## Ag2Ni2O3 (P212121)
PBE+U results
heat of formation: -0.6 eV per atom

## GeSe, two-dimensional (2D) nanosheet
LDA results
remark: doubtful
CBM effective mass: 0.12 m0